Ga5AlP2As4 (space group Pmm2)
functional: PET-MAD-S 1.6 (machine-learned potential)
bulk modulus: 68 GPa

Mg₂Sn₂P₃As (space group C2)
functional: DFT (PBEsol)
bulk modulus: 58 GPa

Sc₃CuPd (space group P2/m)
functional: PET-OMat-S (machine-learned potential)
bulk modulus: 76 GPa

PbN₃I (space group P2₁/m)
functional: DFT (PBEsol)
bulk modulus: 33 GPa

PtNi₃ (space group I4/mmm)
functional: DFT (PBEsol)
bulk modulus: 240 GPa

VCu₇ (space group Fm3̄m)
functional: DFT (PBEsol)
bulk modulus: 159 GPa

V₃Te (space group I4̄2m)
functional: PET-OMAD-S (machine-learned potential)
bulk modulus: 162 GPa

RuCo₂Pt₅Ni₂ (space group P2/m)
functional: DFT (r2SCAN)
remark: doubtful
bulk modulus: 239 GPa

TiNi₄Al₅ (space group P4/mmm)
functional: MEAM (force field)
remark: doubtful: it relaxed to a cell whose proportions differ from the given one's by over 8%
bulk modulus: 154 GPa

CsH₃Cd₂S₂O₁₀ (space group C2/m)
functional: DFT (r2SCAN)
bulk modulus: 34 GPa

KNaBeGeF6 (space group R3)
functional: PET-MAD-S 1.6+D3(BJ) (machine-learned potential)
bulk modulus: 24 GPa

CdCN₂ (cadmium carbodiimide) (space group I4̄2d)
functional: DFT (PBEsol)
bulk modulus: 51 GPa